Q: What does ωB97M-V//r2SCAN+rVV10 with a CCSD(T) cluster correction give for the ligand transfer F* + CF3COOH → CF3COO* + HF, which hands CF3COO to a top Si atom (originally bonded to 3 O and 1 F) on α-cristobalite SiO2(101) with an F coverage of 4.9 nm⁻² (lateral cell area of 1.63 nm²) (remark: not checked against measurements)?
A: The pre-reaction adsorption energy, negative for a bound state is -0.50 eV, the net reaction energy including product desorption, relative to the separated reactants is 0.51 eV, the reaction energy before product desorption, relative to the separated reactants is 0.71 eV and the energy change on desorption of the gaseous product is -0.21 eV.